- monoclinic CoTi2O2(PO4)2 (No. 14), (100)-oriented surface, terminated by a half layer of Co, with O beneath, from the bulk band edges: r²SCAN+U E_vac − E_CBM 4.25 eV
- tetragonal Sc2IrPt (No. 123), (001)-oriented surface, terminated by a half layer of Pt, with Sc beneath: r2SCAN work function φ 4.39 eV